According to transition-state theory on optB88-vdW//r2SCAN+rVV10, the reaction O-H* + SiH(NMe2)3 → O-SiH(NMe2)2* + HNMe2 (SiH(NMe2)3 = tris(dimethylamino)silane) on methyl-functionalized amorphous SiO2 (model of SiOCH) with 2.8 Si-CH3/nm² and 1.4 OH/nm² (10 Pa gas pressure, 1.45 nm² cell) (remark: r2SCAN+rVV10 missed its lab check on sticking probabilities; one patch of a glass that a learned potential made; the slab may have a lower form) has a log10 of the reverse rate constant in s⁻¹ at 250 °C of 0.9.
At the transition-state theory on HSE06-D3(BJ)//r2SCAN+rVV10 level, the reaction Si-H* + MoCl5 → Si-Cl* + MoHCl4 on Si(100)-2×1 fully covered by H–Si–Si–NH2 dimers with the same orientation along the row (10 Pa gas pressure, 1.18 nm² cell) (remark: r2SCAN+rVV10 missed its lab check on sticking probabilities; includes a rearrangement of the surface; its electronic state is in doubt; the adsorbed molecule has a nearly broken bond; with estimated vibrations) shows a base-10 logarithm of the unimolecular rate constant from the adsorbed state in s⁻¹ at 250 °C of -9.6.
At the rev-vdW-DF2//r2SCAN+rVV10 level, bis(cyclopentadienyl)ruthenium adsorbed on TiN(111), with a full layer of NH in the places of the next N (0.93 nm² cell) (remark: not checked against measurements) shows an energy change on adsorption of the intact molecule (negative if bound) of -0.53 eV.
According to transition-state theory on r2SCAN+rVV10, the reaction Mo(cht)(CO)3 → Mo(cht)(CO)2* + CO* (Mo(cht)(CO)3 = tricarbonyl(cycloheptatriene)molybdenum) on clean Co(0001) (10 Pa gas pressure, 0.84 nm² cell) (remark: this method missed its lab check on sticking probabilities) has a base-10 logarithm of the per-site net rate in s⁻¹ at 150 °C, assuming no competing reactions of 4.2, a base-10 logarithm of the per-site net rate in s⁻¹ at 250 °C, assuming no competing reactions of 4.1, a base-10 logarithm of the per-site net rate in s⁻¹ at 350 °C, assuming no competing reactions of 4.1 and a base-10 logarithm of the per-site net rate in s⁻¹ at 450 °C, assuming no competing reactions of 4.1.
At the r2SCAN+rVV10 level, the reaction MoCl5 → MoCl4* + Cl* at a full inhibitor layer of aniline (bound by aniline → C6H6N* + ½ H2; 3.9 per nm²), less one molecule per cell, on Mo(110), with half a layer of O in threefold hollows (2×1) (1.82 nm² cell) (remark: not checked against measurements) shows an energy of the adsorbed products relative to the separated reactants of -2.20 eV.
According to transition-state theory on optB88-vdW//r2SCAN+rVV10, tris(acetylacetonato)ruthenium adsorbed on a full inhibitor layer of bis(dimethylamino)dimethylsilane (bound by SiMe2(NMe2)2 → SiC6H17N2* + ½ H2; 1.9 per nm²) on clean Ru(0001) (10 Pa gas pressure, 1.57 nm² cell) (remark: not checked against measurements; with estimated vibrations) has a log10 θ_eq of the intact molecule at 250 °C, neglecting reactions of -2.9.
According to HSE06-D3(BJ)//r2SCAN+rVV10, the reaction Ru(EtCp)* + H2 → RuH* + EtCpH on Cu2O(100) with 5.6 bridging OH per nm² (a model of copper's native oxide), carrying the product of O-H* + Ru(EtCp)(NC4H4) → O-Ru(EtCp)* + pyrrole (1.43 nm² cell) (remark: not checked against measurements; the precursor's own reaction is doubtful) has an energy of the adsorbed products relative to the separated reactants of 0.49 eV, a reaction energy to the fully separated products, referenced to the separated reactants of 3.08 eV and a ΔE_des (gaseous product) of 2.59 eV.
At the transition-state theory on r2SCAN+rVV10 level, the reaction N-H* + Ni(dmap)2 → N-Ni(dmap)* + Hdmap (Ni(dmap)2 = bis(1-dimethylamino-2-propoxo)nickel) on amorphous Si3N4 with 4.3 NH2 and 4.3 NH per nm² (2.33 nm² cell, gas at 10 Pa) (remark: this method missed its lab check on sticking probabilities; a lower, reacted state exists; a structure isn't fully relaxed; an upper limit; its edge-sharing tetrahedra may be unusually reactive; its electronic state is in doubt; one patch of a glass that a learned potential made; the slab has a lower form) shows a base-10 logarithm of the per-site net rate in s⁻¹ at 150 °C, assuming no competing reactions of -2.2, a base-10 logarithm of the per-site net rate in s⁻¹ at 250 °C, assuming no competing reactions of -1.6, a base-10 logarithm of the per-site net rate in s⁻¹ at 350 °C, assuming no competing reactions of -1.5 and a base-10 logarithm of the per-site net rate in s⁻¹ at 450 °C, assuming no competing reactions of -1.4.